{"formula": "MgTiAuLi", "sg": "F-43m", "xc": "PBEsol", "conduction-band effective mass [mₑ]": 0.97}
{"formula": "CsKLi2Sn2S4", "sg": "Cm", "xc": "r²SCAN+D3(BJ)-ATM", "conduction-band effective mass [mₑ]": 0.37}
{"formula": "ZnCdSn3O8", "sg": "Cm", "xc": "PBEsol", "conduction-band effective mass [mₑ]": 0.22}
{"formula": "CaPb4Se5", "sg": "I4/m", "xc": "PBEsol", "conduction-band effective mass [mₑ]": 0.21}
{"formula": "LiNbRhGa", "sg": "F-43m", "xc": "WC", "conduction-band effective mass [mₑ]": 0.27}
{"formula": "AgInCl3Br", "sg": "P1", "xc": "PBEsol", "conduction-band effective mass [mₑ]": 0.48}
{"formula": "Na2SnF6", "sg": "P-31m", "xc": "PBEsol", "conduction-band effective mass [mₑ]": 0.66}
{"formula": "LiZrPtGa", "sg": "F-43m", "xc": "PBEsol", "conduction-band effective mass [mₑ]": 1.91}
{"formula": "Cs3SeO4H", "sg": "P-43m", "xc": "AM05", "conduction-band effective mass [mₑ]": 0.79}
{"formula": "SrBiF5", "sg": "C2/c", "xc": "r2SCAN", "conduction-band effective mass [mₑ]": 1.35}
{"formula": "SrPbSe2", "sg": "P4/mmm", "xc": "LDA", "conduction-band effective mass [mₑ]": 0.12}
{"formula": "Mg2Zn4S2TeSe3", "sg": "C2", "xc": "LDA", "conduction-band effective mass [mₑ]": 0.14}
{"formula": "Na2CuAsS4", "sg": "I-42m", "xc": "HSEsol", "conduction-band effective mass [mₑ]": 0.54}
{"formula": "Ca2VO3", "sg": "C2/m", "xc": "HSEsol", "conduction-band effective mass [mₑ]": 0.91}
{"formula": "BeAl2Te2Se2", "sg": "P1", "xc": "PBEsol", "remark": "doubtful", "conduction-band effective mass [mₑ]": 0.42}
{"formula": "Zn5S4Te", "sg": "R3m", "xc": "r2SCAN", "conduction-band effective mass [mₑ]": 0.18}
{"formula": "MgCd4ZnSe6", "sg": "P3m1", "xc": "PBEsol", "conduction-band effective mass [mₑ]": 0.08}
{"formula": "ScLiO2", "sg": "P63/mmc", "xc": "optB88-vdW", "conduction-band effective mass [mₑ]": 0.57}
{"formula": "Mg2AlBiO6", "sg": "R3", "xc": "MS-PBEl", "conduction-band effective mass [mₑ]": 0.42}
{"formula": "Sr2BiTaO6", "sg": "R-3", "xc": "SG4", "remark": "doubtful", "conduction-band effective mass [mₑ]": 0.77}
{"formula": "YCuSnSeS2", "sg": "Cc", "xc": "BEEF-vdW", "remark": "doubtful", "conduction-band effective mass [mₑ]": 0.86}
{"formula": "Rb2Na2SeTe", "sg": "P4mm", "xc": "r2SCAN", "conduction-band effective mass [mₑ]": 0.26}
{"formula": "MgAl2Te4", "sg": "R-3m", "xc": "TASK", "conduction-band effective mass [mₑ]": 0.34}
{"formula": "Hf2SnS4Se2", "sg": "P-3m1", "xc": "vdW-DF-cx", "remark": "doubtful: the gap is so narrow that the bands may be inverted", "conduction-band effective mass [mₑ]": 0.48}
{"formula": "MgCrO4", "sg": "I41/amd", "xc": "PBEsol", "conduction-band effective mass [mₑ]": 1.45}
{"formula": "CsAgLi2Sn2S4", "sg": "Cm", "xc": "HSE06", "conduction-band effective mass [mₑ]": 0.73}
{"formula": "Mg2SnSiO6", "sg": "R3", "xc": "PBEsol+D3(BJ)", "conduction-band effective mass [mₑ]": 0.36}
{"formula": "HfSn2GeO8", "sg": "Immm", "xc": "TASK", "conduction-band effective mass [mₑ]": 0.32}
{"formula": "RbNaSe", "sg": "P4/nmm", "xc": "GAM", "conduction-band effective mass [mₑ]": 0.23}
{"formula": "In2AlPSb2", "sg": "Cm", "xc": "mTASK", "conduction-band effective mass [mₑ]": 0.10}
{"formula": "Na2HgGeSSe3", "sg": "Cm", "xc": "HSE06", "conduction-band effective mass [mₑ]": 0.18}
{"formula": "MgCd3Zn2Se6", "sg": "P1", "xc": "r2SCAN", "conduction-band effective mass [mₑ]": 0.13}